r2SCAN+rVV10//rev-vdW-DF2 predicts that the reaction Ru(CH2CHCH2)2* → Ru(CH2CHCH2)* + CH2CHCH2* on Ru(0001) (remark: the same calculation in rev-vdW-DF2 missed its lab check; the barrier may be far too high, as the path may not begin at the reactant's lowest pose) has an energy barrier for the surface reaction from the adsorbed initial state of 0.71 eV.

optB88-vdW//rev-vdW-DF2 gives isomerization of the cyclic adsorbate cyclo[C(CHC)CCCHCH]* to ring-opened CCHCHC(C)CHC* on Rh(211) (remark: the same calculation in rev-vdW-DF2 missed its lab check) an energy barrier for the surface reaction from the adsorbed initial state of 0.56 eV.

rev-vdW-DF2 gives the elementary step SiBrCl* + * → SiBr* + Cl* on tetragonal MoSi2(112) with Si termination (remark: this method missed its lab check) an energy barrier for the surface reaction from the adsorbed initial state of 0.28 eV.

r2SCAN+rVV10//rev-vdW-DF2 gives the reaction MoH2Cp2* → MoHCp2* + H* on Mo(110) precovered with 1.7 (Cp) per nm² (slab cell with a surface area of 1.75 nm²) (remark: the same calculation in rev-vdW-DF2 missed its lab check on clean surfaces' barriers) an energy barrier for the surface reaction from the adsorbed initial state of 0.44 eV and an apparent activation barrier, referenced to the gas-phase reactant of -4.16 eV.

RPBE//rev-vdW-DF2 gives the elementary step Mo(NH)F5* → Mo(NH)F4* + F* on β-Mo2N(001) (Mo/N termination) an energy barrier for the surface reaction from the adsorbed initial state of 0.73 eV.

RPBE//rev-vdW-DF2 predicts that the reaction Ir(CF3C(O)CC(CF3)O)(CO)2* → Ir(CO)2* + CF3C(O)CC(CF3)O* on Ir(211) (remark: the top lies below the separated reactants or products) has an energy barrier for the surface reaction from the adsorbed initial state of -0.10 eV.

r2SCAN+rVV10//rev-vdW-DF2 gives the reaction CH2CHCH2NC* → CH2CHCHNC* + H* on Ni-terminated δ-Ni2Si(100) (axes b < a < c) (remark: the same calculation in rev-vdW-DF2 missed its lab check) an energy barrier for the surface reaction from the adsorbed initial state of 0.89 eV.

rev-vdW-DF2 predicts that the dissociation of adsorbed Si2Cl6 into adsorbed SiCl2SiCl3 and Cl on the Co/Si-terminated CoSi(100) surface (remark: this method missed its lab check) has an energy barrier for the surface reaction from the adsorbed initial state of 0.16 eV and an apparent activation barrier, referenced to the gas-phase reactant of -1.58 eV.

optB88-vdW//rev-vdW-DF2 predicts that the reaction Ir(CH2CHCH2)2* → Ir(CH2CHCH2)(CH2CHCH)* + H* on Al/Ir-terminated IrAl(110) (remark: the same calculation in rev-vdW-DF2 missed its lab check; a bond is so stretched that an adsorbate may be little more than its pieces) has an energy barrier for the surface reaction from the adsorbed initial state of 0.14 eV.

RPBE//rev-vdW-DF2 gives BN* dissociation to B* and N* on the Al/Ni-terminated NiAl(110) surface an energy barrier for the surface reaction from the adsorbed initial state of 1.86 eV.

rev-vdW-DF2 predicts that the dissociation of adsorbed CH3C(CH)CH2 into adsorbed CH3C(CH)CH and H on the Al/Sc-terminated Al3Sc(111) surface (remark: this method missed its lab check) has an energy barrier for the surface reaction from the adsorbed initial state of 0.47 eV.

r2SCAN+rVV10//rev-vdW-DF2 predicts that the dissociation of adsorbed COOH into adsorbed CO and OH on Si-terminated C49 TiSi2(021) (lattice parameters a < c < b) (remark: the same calculation in rev-vdW-DF2 missed its lab check) has an energy barrier for the surface reaction from the adsorbed initial state of 0.95 eV.

RPBE//rev-vdW-DF2 gives the cyclo[CH(SiI2)CHCHCHCH](a) → cyclo[CH(SiI)CHCHCHCH](a) + I(a) step on a TaSi2(10-12) slab with Si termination (remark: the surface itself rearranges) an energy barrier for the surface reaction from the adsorbed initial state of 0.24 eV.

optB88-vdW//rev-vdW-DF2 predicts that the reaction CH2CHCHC* → CHCHCHC* + H* on Al/Rh-terminated RhAl(110) (remark: the same calculation in rev-vdW-DF2 missed its lab check) has an energy barrier for the surface reaction from the adsorbed initial state of 0.74 eV.

r2SCAN+rVV10//rev-vdW-DF2 gives the reaction Ti(CH3CH(CH3)O)2(NH3)* → Ti(CH3CH(CH3)O)2(NH2)* + H* on N/Ti-terminated TiN(100) (remark: the same calculation in rev-vdW-DF2 missed its lab check; the barrier may be too low, as DFT didn't follow the whole path) an energy barrier for the surface reaction from the adsorbed initial state of 0.42 eV.

optB88-vdW//rev-vdW-DF2 gives hydrogen transfer from adsorbed SiHN(C(CH3)(NCH3))(CH3) to the Ni(111) surface leaving adsorbed SiN(C(CH3)(NCH3))(CH3) (remark: the same calculation in rev-vdW-DF2 missed its lab check) an energy barrier for the surface reaction from the adsorbed initial state of 0.49 eV.